Simulation summary

| formula | symmetry | functional | result |
|---|---|---|---|
| paratellurite (tellurium(IV) oxide) | - | r2SCAN meta-GGA | largest linear electro-optic coefficient 0.51 pm/V; (n³r)_max 5.92 pm/V; highest n³r normalized by the relative permittivity in the field direction 0.30 pm/V |
| Bi12SnO20 | I23 | r2SCAN meta-GGA | largest linear electro-optic coefficient 2.91 pm/V; (n³r)_max 39.8 pm/V; highest n³r normalized by the relative permittivity in the field direction 1.01 pm/V; refractive index n 2.392 |